DFT results

formula; symmetry; theory; conduction-band effective mass [m₀]
rhombohedral Ba₂Cu₂PtO₆; #166; r²SCAN; 3.60
AuInS2; P63/mmc; r²SCAN; 0.22
K2Pa2S5; Cmce; r2SCAN+rVV10; 7.30
CaZr4N6; Cmcm; r²SCAN; 0.87
triclinic Fr₂Li₂CoO₄; #2; r2SCAN+U; 37.00
monoclinic RbK(O₂)₃; #12; r²SCAN; 7.60
cubic NaAg₃HfSe₄; #215; r2SCAN+rVV10; 0.30
cubic RbAlO₂; #227; r²SCAN; 0.40